Calculated properties

DFT (r2SCAN) predicts that Ga8Al7Ge2SiAs14 (Cm) has a magnetic moment of 0.00 μ_B/atom.
DFT (r2SCAN) predicts that SnTi2NaB3 (P-3m1) has a crystal density of 4.75 g cm⁻³, an energy above the convex hull of competing phases of 96 meV per atom, an energy of cohesion of 5.34 eV/atom and a DOS(EF) of 0.24 per eV per atom.
r²SCAN+rVV10 gives Sm6MoO12 (R-3) an electron density-of-states effective mass of 12.37 m_e, a density of states effective mass of holes mdh of 10.69 m_e, a minimum energy separation to the next conduction band for states near the CBM of 0.03 eV, an effective electron mass mn* in the direction of lowest mass of 4.31 m_e, an electron effective mass in the heaviest direction of 16.24 m_e and an absolute CBM offset between spin channels of 0.00 eV.
DFT (r2SCAN) gives Al2Fe3Ti3 (R-3m) a shear modulus G of 75 GPa and a Young's modulus of elasticity of 187 GPa.
DFT (r2SCAN) gives the (10-11) surface of Hf3V2Si3 (P63/mcm) a γ_surf of 2.41 J/m2.
hybrid DFT (HSE06) gives GeSi9 (I-4) a calculated minimum direct band gap of 1.83 eV and a calculated Eg (with SOC) of 1.09 eV.
DFT (r2SCAN) predicts that Hf2NaN3 (P-3m1) has a calculated minimum direct band gap of 3.04 eV.
HISS gives PaRbF6 (Cmme) a HISS-predicted energy gap of 7.63 eV and a calculated difference between the lowest direct and fundamental band gaps (E_dir − Eg) in HISS of 0.00 eV.